LaZnGe2 (Cmcm)
functional: GGA-PBEsol
formation enthalpy: -0.59 eV atom⁻¹